[PBEsol] Ga2SiO5 (space group Pnnm): K0 = 136 GPa
[PBEsol] FeRuRh10 (space group C2/m) (remark: not the ground state): K0 = 284 GPa
[r²SCAN] MgPt2Ga (space group P4/mmm): K0 = 171 GPa
[r²SCAN] TaPt (space group Pmma): K0 = 265 GPa
[HSE06] platinum digermanide (space group Fm-3m): K0 = 132 GPa
[PBEsol] HfWCu (space group P4/nmm): K0 = 190 GPa
[LDA] RbZnAs (space group P-6m2): K0 = 43 GPa
[PET-OMat-S (machine-learned potential)] In4GaAs2Bi3 (space group R3m): K0 = 35 GPa
[MACE-MPA-0 (machine-learned potential)] WPtNi2 (space group I-4m2): K0 = 274 GPa
[SevenNet-0 (machine-learned potential)] Mo3Ru4Al (space group Cmmm): K0 = 269 GPa
[PBEsol] YScHf2Ag2 (space group P-1): K0 = 87 GPa
[PET-MAD-S 1.6 (machine-learned potential)] Ti4AlAsN2 (space group P-6m2): K0 = 160 GPa
[GFN1-xTB (tight binding)] Pd7Ga (space group Fm-3m): K0 = 142 GPa
[PBEsol] LiScAuAl (space group F-43m): K0 = 99 GPa
[EAM (force field)] Co3NiCu8 (space group P-3m1): K0 = 133 GPa
[PET-OMAD-S (machine-learned potential)] B2NP (space group I-42d): K0 = 233 GPa
[EAM (force field)] PdAgCu (space group P3m1): K0 = 141 GPa
[PBEsol] La3Au3SbAs2H3 (space group R3): K0 = 86 GPa
[GFN1-xTB (tight binding)] Ga3AlP3Sb (space group R3m): K0 = 66 GPa
[PBEsol] CaAlLaGa (space group F-43m): K0 = 48 GPa
[PET-OMAD-S (machine-learned potential)] Ca4Sn2Se5S (space group C2): K0 = 52 GPa
[PBEsol] In5ScN6 (space group P31m): K0 = 138 GPa
[PBEsol] HfNbTa2Ge2 (space group Cmcm): K0 = 179 GPa
[Stillinger-Weber (force field)] Cd2Hg2SSeTe2 (space group Cmm2): K0 = 48 GPa